Simulation summary

BZr₂ (R3m), neutral missing zirconium atom (site 2 of 4), Zr-rich limit, 24-atom supercell by r2SCAN+SOC (remark: doubtful: it includes the strain energy of another functional's geometry) => formation energy E_f 4.1 eV
Ca₃Mg₄ (P6₃/m), neutral missing calcium atom, Mg-rich limit, 28-atom supercell by r²SCAN => formation energy E_f 0.9 eV